Simulation summary

According to RPBE//rev-vdW-DF2, the reaction cyclo[C(CCH)CCHCHCHCH]* → cyclo[C(C)CCHCHCHCH]* + CH* on Mo(110) precovered with 10.7 O per nm² (simulation cell of 1.12 nm² in the surface plane) (remark: the layer has a lower arrangement that the search missed; the barrier may be too high, as the path starts above the reactants' lowest state; the layer rearranges into a higher form than its reference, and a lower one may exist) has a reverse activation energy relative to the separately adsorbed products of 1.59 eV and a coverage-induced shift of the transition-state energy from its clean-surface value, both relative to the gas phase of 2.14 eV.